cobalt distannide (space group I4/mcm) by revPBE → density of states within about 0.2 eV of the Fermi energy 0.480 states/eV per atom
PtCoOSe (space group R3m) by PBE → unit-cell parameter a 3.139 Å, lattice constant c 20.00 Å, calculated density 10.19 g/cm3, average nearest-neighbour interatomic distance 2.075 Å, distance from oxygen to the closest atom in its first coordination shell 1.998 Å, maximum distance from O to its first-shell neighbors 2.059 Å
fcc lanthanum(III) hydride by PBE (remark: without LO-TO splitting) → highest phonon wavenumber at q = 0 (without LO–TO splitting) 938 cm^-1
CdSnS2 (space group P4mm) by optB88-vdW → volume per atom 25.0 Å3/atom
tungstenite (tungsten(IV) sulfide) (space group P6_3/mmc) by MS2 → calculated bandgap 1.09 eV; vs experiment: band gap = 1.4 eV (indirect, bulk)
YFe2CoH6 (space group Amm2), using the YV2CoH6 cell parameters by PBE → density of states within about 0.2 eV of the Fermi energy 0.553 states/eV per atom, spin polarisation of the electronic states near the Fermi level -44.70 %, largest single-site spin moment (m_max) 2.645 μB
ordered RbCl0.5Br0.5 (space group P4/mmm), biaxial ε∥ = +1.5%, (001) plane by PBE → softest optical mode frequency at q = 0 (negative if unstable) 34.10 cm^-1, orientationally averaged electronic relative permittivity εr,∞ 2.669, isotropically averaged refractive index n(λ → ∞) 1.634, birefringence Δn (ne − no) -0.009
NbSi4C5 (space group R3m) by PET-MAD-S 1.6 (machine-learned potential) → bulk modulus B0 205 GPa